{"formula": "BaNd₄Se₆", "sg": "No. 63", "case": "neutral point defect V_Se, Se-rich limit", "xc": "r2SCAN+rVV10", "E_f [eV]": 4.20}
{"formula": "Nd₂Ir", "sg": "No. 62", "case": "neutral point defect V_Ir, Ir-rich limit", "xc": "r2SCAN meta-GGA", "E_f [eV]": 2.61}
{"formula": "Pb2ZrTiO6", "sg": "I4mm", "case": "neutral Zr vacancy, Zr-rich", "xc": "r2SCAN meta-GGA", "E_f [eV]": 12.54}
{"formula": "PtSnO₄", "sg": "No. 10", "case": "neutral point defect V_O, O-rich limit", "xc": "r2SCAN meta-GGA", "E_f [eV]": 3.10}